TiNi9Ge2 (space group Cmmm) by r²SCAN -> ρ 8.96 g cm⁻³, decomposition energy ΔE_d (compound minus competing phases) 10 meV/atom, E_coh per atom 4.83 eV atom⁻¹, electronic density of states at the Fermi level N(E_F) 0.48 per eV per atom